Task: estimate the r2SCAN result for the PdRb2H2 (001) surface [I4/mmm, tetragonal] (film thickness 6.3 Å).
Answer: ionization potential 1.84 eV